Computed values

an α-In2Se3-type monolayer of In2O3 (relaxed from a polar start, fourfold metal below and sixfold above) was studied in HSE06 on r²SCAN+rVV10 geometries (remark: not checked against measurements; the polar form has no barrier to reversal; another form is lower than the polar one), where its energy of the valence band top at the Gamma point measured from the vacuum level above equals -9.085 eV and its conduction band minimum at Γ relative to the top vacuum level equals -7.714 eV.
Within r²SCAN+rVV10, an AbC–AccA-stacked antiparallel van der Waals heterobilayer of GaSe-type InS on ZrSe₂ (sites lettered from the bottom, anions in capitals, strained to a common lattice) (remark: not checked against measurements) is found to have an energy of the valence band top at the Gamma point measured from the vacuum level above of -6.100 eV, a proportion of the valence-band-edge state localised in layer 1 from the bottom of 100 %, a proportion of the valence-band-edge state localised in layer 2 from the bottom of 0.00 %, a conduction band minimum at M relative to the top vacuum level of -5.170 eV, a fraction of the CBM state localized on layer 1 from the bottom of 99 % and a fraction of the CBM state localized on layer 2 from the bottom of 1 %.
a single layer of SnS-type PbGeSSe with Ge and Se in the upper sublayer and Pb and S in the lower sublayer (relaxed from a polar start) was studied in DFT (PBEsol) (remark: not checked against measurements), where its VBM relative to the vacuum level above equals -4.834 eV and its conduction band minimum relative to the top vacuum level equals -3.806 eV.
4-layer GaSe with AbbA CaaC AbbA BccB stacking (sites lettered from the bottom, anions in capitals) was studied in HSE06 on r²SCAN+rVV10 geometries (remark: not checked against measurements), where its E_VBM − E_vac(top) at 0.08 of the way from Γ to M equals -5.742 eV, its proportion of the valence-band-edge state localised in layer 1 from the bottom equals 13 %, its proportion of the valence-band-edge state localised in layer 2 from the bottom equals 35 %, its proportion of the valence-band-edge state localised in layer 3 from the bottom equals 37 %, its proportion of the valence-band-edge state localised in layer 4 from the bottom equals 14 % and its conduction band minimum at Γ relative to the top vacuum level equals -3.618 eV.
Within rev-vdW-DF2, the SeMoS/SMoSe bilayer of Janus MoSSe in the AbA BcB configuration (at +4% biaxial strain, sites lettered from the bottom, anions in capitals) (remark: not checked against measurements) is found to have a VBM relative to the vacuum level above of -4.749 eV and a conduction band minimum relative to the top vacuum level of -4.525 eV.
Within HSE06 on r²SCAN+rVV10 geometries, 6L WS₂ (AbA BcB AbA BcB CaC BcB) (sites lettered from the bottom, anions in capitals) (remark: not checked against measurements) is found to have an energy of the valence band top at the Gamma point measured from the vacuum level above of -5.507 eV, a proportion of the valence-band-edge state localised in layer 1 from the bottom of 2 %, a proportion of the valence-band-edge state localised in layer 2 from the bottom of 9 %, a proportion of the valence-band-edge state localised in layer 3 from the bottom of 20 %, a proportion of the valence-band-edge state localised in layer 4 from the bottom of 33 % and a proportion of the valence-band-edge state localised in layer 5 from the bottom of 30 %.
Within r²SCAN+rVV10, a heterobilayer of parallel GaSe-type AlS stacked on PtS₂ in the AbC AbbA configuration (sites lettered from the bottom, anions in capitals, strained to a common lattice) (remark: not checked against measurements) is found to have a valence band edge vs. the vacuum level above the top surface (at 0.27 of the way along Γ→K) of -6.123 eV, a proportion of the valence-band-edge state localised in layer 1 from the bottom of 58 %, a proportion of the valence-band-edge state localised in layer 2 from the bottom of 42 %, an energy of the conduction band bottom at 0.46 of the Γ-to-M distance, measured from the vacuum level above of -4.408 eV, a fraction of the CBM state localized on layer 1 from the bottom of 98 % and a fraction of the CBM state localized on layer 2 from the bottom of 2 %.
a bilayer of α-In2Se3-type Ga2Te3 (fourfold side up) on α-In2Se3-type Ga2Te3 (fourfold side down) in AbBcA BaCcB stacking (sites lettered from the bottom, anions in capitals) was studied in r²SCAN+rVV10 (remark: not checked against measurements; a layer's own planes slip at some shifts, so it may keep its form only by symmetry), where its E_VBM − E_vac(top) at 0.30 of the way from Γ to M equals -4.424 eV, its proportion of the valence-band-edge state localised in layer 1 from the bottom equals 78 %, its proportion of the valence-band-edge state localised in layer 2 from the bottom equals 22 %, its energy of the conduction band bottom at 0.91 of the Γ-to-M distance, measured from the vacuum level above equals -4.178 eV, its fraction of the CBM state localized on layer 1 from the bottom equals 30 % and its fraction of the CBM state localized on layer 2 from the bottom equals 70 %.
a bilayer of GaSe-type GaInSe2 (Se-Ga-In-Se from the bottom) on GaSe-type GaInSe2 (Se-In-Ga-Se from the bottom) in AbbA CbbC stacking (sites lettered from the bottom, anions in capitals) was studied in rev-vdW-DF2 with spin-orbit coupling (remark: not checked against measurements), where its valence band edge vs. the vacuum level above the top surface (at 0.15 of the way along Γ→K) equals -5.815 eV, its proportion of the valence-band-edge state localised in layer 1 from the bottom equals 50 %, its proportion of the valence-band-edge state localised in layer 2 from the bottom equals 50 %, its conduction band minimum at Γ relative to the top vacuum level equals -4.930 eV, its fraction of the CBM state localized on layer 1 from the bottom equals 50 % and its fraction of the CBM state localized on layer 2 from the bottom equals 50 %.
Within HSE06 on r²SCAN+rVV10 geometries, MgCl₂ on GaS (antiparallel heterobilayer, AbbA CbA stacking) (sites lettered from the bottom, anions in capitals, strained to a common lattice) (remark: not checked against measurements) is found to have a valence band edge vs. the vacuum level above the top surface (at 0.25 of the way along Γ→K) of -6.670 eV, a proportion of the valence-band-edge state localised in layer 1 from the bottom of 98 %, a proportion of the valence-band-edge state localised in layer 2 from the bottom of 2 %, a conduction band minimum at M relative to the top vacuum level of -3.474 eV, a fraction of the CBM state localized on layer 1 from the bottom of 100 % and a fraction of the CBM state localized on layer 2 from the bottom of 0.00 %.
Within PBEsol with spin-orbit coupling, monolayer In₂Se₂Te in the α-In₂Se₃ structure with atomic sequence Se–In–Se–In–Te from bottom to top (relaxed from a polar start, fourfold metal below and sixfold above) (remark: not checked against measurements; rough, as the gap is nearly or fully closed) is found to have an E_VBM − E_vac(top) at 0.14 of the way from Γ to M of -5.154 eV and a CBM at 0.12 of Γ→K vs. vacuum (top surface) of -5.092 eV.
monolayer ZrSSe on monolayer SnSe₂, S-Zr-Se from the bottom, in AbC BcA stacking (sites lettered from the bottom, anions in capitals, strained to a common lattice) was studied in HSE06 on r²SCAN+rVV10 geometries (remark: not checked against measurements), where its E_VBM − E_vac(top) at 0.24 of the way from Γ to M equals -6.479 eV, its proportion of the valence-band-edge state localised in layer 1 from the bottom equals 100 %, its proportion of the valence-band-edge state localised in layer 2 from the bottom equals 0.00 %, its conduction band minimum at M relative to the top vacuum level equals -5.178 eV, its fraction of the CBM state localized on layer 1 from the bottom equals 61 % and its fraction of the CBM state localized on layer 2 from the bottom equals 39 %.